DFT results

Within AM05, orthorhombic Ag2RbKO4 (Amm2, orthorhombic) (at 7.5 GPa) is found to have a volume of 15.8 Å³/atom.

rhombohedral ScNa2O6Cl (R-3, rhombohedral) was studied in optB88-vdW, where its volume equals 10.3 Å³/atom.